As2 Ge1 Te4 (#166) was studied in r²SCAN+D4, where its magnetic moment equals 0.0 μB/atom. C1 O4 Sr2 (#62) was studied in DD-r²SCANH with spin-orbit coupling, where its lowest direct band-to-band transition energy minus band gap in DD-r2SCANH equals 0.00 eV. Within r2SCAN meta-GGA, the Bi1 Lu1 Pt3 Sn2 Zr2(010) surface (#44) (remark: may be polar) is found to have a surface formation energy of 1.5 J m⁻². Within r²SCAN+rVV10, As18 H16 S22 (#1) is found to have a formation enthalpy of -0.1 eV/atom.